Simulation summary

compound & theory & remark & log10 of an upper bound on the reaction probability per collision (100 °C, high-pressure limit) & log10 of an upper bound on the reaction probability per collision (200 °C, high-pressure limit) & log10 of an upper bound on the reaction probability per collision (300 °C, high-pressure limit) & log10 of an upper bound on the reaction probability per collision (400 °C, high-pressure limit) \\
\hline
the gas-phase protolysis AlH2Cl + H2 → AlH3 + HCl & collision-limit rate theory on ωB97M-V//ωB97X-D3(BJ) & this method missed its lab check on rates; no saddle was found, and the real rate may be far lower & -21.0 & -16.6 & -13.7 & -11.7 \\